Simulation summary

amorphous InGaZnO4 (cooled at 270 K/ps), H atom (of a hydroxyl; nearest O at 0.984 and 1.71 Å; its O has Zn at 1.97 Å (which has 5 O), In at 2.13 Å (6 O)) at interstitial H (charge +1; as a hydroxyl; nearest metals Zn at 2.3 Å, In at 2.6 Å, Ga at 2.6 Å, Zn at 2.7 Å and In at 3.0 Å) by LAK on r2SCAN geometries (remark: such values missed their lab check, which had only other elements; a learned potential made the glass) => C_Q (e²qQ/h) of ²H 0.227 MHz, electric field gradient asymmetry parameter 0.05